Simulation summary

Formula & Symmetry & Case & Functional & Result \\
\hline
AgBa2Si & No. 160 & (11-20) slab, 6.8 Å thin film & DFT (PBEsol) & work function Φ 2.6 eV \\
Ba2Au4Sn3Sb & C222 & - & rev-vdW-DF2 & average DOS within approximately ±0.4 eV of the Fermi level 0.435 states/eV per atom \\
ordered Pb2SnS1.5Se1.5 & No. 25 & V_S⁰ defect (site 1 of 3), vs. pure elements, 24 atoms/cell & DFT (r2SCAN) & ΔE_f 2.3 eV \\
SnIn2ZnSb4 & No. 121 & - & PET-MAD-S 1.6 (machine-learned potential) & mean atomic volume 33 Å³/atom \\
delafossite CuAlO2 & R-3m & Pt substituting for Al, 1 in 16 & HLE17 & net magnetic moment of the simulation cell (spin only) 0.995 μ_B; largest single-site spin moment (m_max) 0.597 μ_B \\
Mo3Ta2 & No. 123 & Nb_Mo defect (site 2 of 4), with 8.33% niobium & r2SCAN+SOC & average DOS within approximately ±0.4 eV of the Fermi level 0.672 states/eV per atom \\
Al4InTe7 & No. 31 & Pb_Al defect (site 2 of 2), sublattice concentration 1/16 & DFT (r2SCAN) & cell parameter a 17.56 Å; cell parameter along the b axis 7.076 Å; c-axis lattice parameter 7.005 Å; mean dopant-site bond length (CN = 4) 3.088 Å; relative variation of the volume per atom 2.233 % \\
ordered SiSe0.5S0.5 & No. 1 & - & RPA@r2SCAN & formation energy per atom -0.5 eV atom⁻¹ \\
Ni3Si4 & No. 12 & - & DFT (r2SCAN) & reflectivity at 589 nm 47.86 %; real refractive index (589 nm) 3.504; extinction coefficient at 589 nm 2.568; real refractive index (193 nm) 1.629; extinction coefficient at 193 nm 2.628 \\
Ca5RhPd4 & P4/mmm & (101) surface, 10.3 Å film & r2SCAN+rVV10 & calculated energy gap 0.0 eV \\
Ti2SiAsTe2 & - & sheet & hybrid DFT (HSE06) & average DOS within approximately ±0.4 eV of the Fermi level 0.255 states/eV per atom \\
Ag4Al2Ga & Pm & - & DFT (PBEsol) & mean atomic volume 16 Å³/atom \\
ZrPt3TeSe7 & No. 156 & Br_Se defect (site 7 of 7), sublattice concentration 1/21 & rVV10 & average DOS within approximately ±0.4 eV of the Fermi level 0.352 states/eV per atom \\
CaO & - & Sr_Ca defect, sublattice concentration 1/27 & DFT (PBEsol) & ΔE_sub 0.7 eV \\
alpha-As2Te3 & No. 12 & Al_As defect (3-fold site), sublattice concentration 1/12 & r2SCAN+D3(BJ) & cell parameter a 14.66 Å; cell parameter along the b axis 4.005 Å; c-axis lattice parameter 10.03 Å; mean dopant-site bond length (CN = 3) 2.701 Å; relative variation of the volume per atom 0.236 % \\
TaNa2RbSe4 & No. 121 & (100) slab, 7.5 Å thin film & BEEF-vdW & electron affinity χ 3.8 eV \\
Cr2Ta & No. 227 & Cu_Ta defect, sublattice concentration 1/8 & hybrid DFT (HSE06) & average DOS within approximately ±0.4 eV of the Fermi level 0.483 states/eV per atom \\
Pb3S2Se & No. 15 & - & hybrid DFT (HSE06) & calculated widest band gap in the vicinity of the Fermi level 0.839 eV; calculated energy gap between occupied and unoccupied states 0.839 eV \\
Lu2O2Se & No. 164 & (11-20) slab, 7.4 Å thin film & HSE12 & calculated energy gap 3.2 eV \\
RhTa2Ti8 & No. 2 & Mn_Ti defect (next to 1 Rh, 1 Ta and 9 Ti), sublattice concentration 1/24 & DFT (r2SCAN) & cell parameter a 4.496 Å; cell parameter along the b axis 5.346 Å; c-axis lattice parameter 7.927 Å; mean dopant-site bond length (CN = 11) 2.790 Å; relative variation of the volume per atom -1.437 % \\
Ni4NbP2 & No. 136 & (001) slab, 5.3 Å thin film & DFT (r2SCAN) & work function Φ 4.7 eV \\
Pd7Nb & No. 139 & (100) slab, 9.8 Å thin film & DFT (PBEsol) & work function Φ 4.9 eV \\
AgSnInSe3 & Cmcm & (010) surface, 13.4 Å film & DFT (r2SCAN) & electron affinity χ 3.9 eV \\
PdRb2Cl3I & No. 38 & (110) slab, 10.3 Å thin film & r2SCAN+rVV10 & surface formation energy 0.3 J m⁻² \\